Computed values

According to TASK, gallium on the silicon site near the interface of a-SiO$_2$ on a-InGaZnO$_4$ (site in the amorphous SiO$_2$ film, 0.1 Å off interface 1, CN = 4 (O)) (remark: one site in one model; one charge is only metastable; involves a charge at which the stack's own anions bond to each other; not converged with the cell's size; the same calculation in HSE06 missed its lab check) has a transition level above valence band of amorphous InGaZnO4 (+1/0) of -0.91 eV. At the HISS level, near-interfacial V_O defect with one S atom added, a-HfO$_2$ on a-InGaZnO$_4$ (distance from interface 1 into the amorphous HfO$_2$: 5.7 Å) (remark: one site in one model; one charge is only metastable; the passivant doesn't stay bonded at the defect; includes a wider rearrangement of the stack; its depth differs with its charge; the same calculation in HSE06 missed its lab check) shows a transition level above valence band of amorphous InGaZnO4 (+4/+3) of 5.20 eV.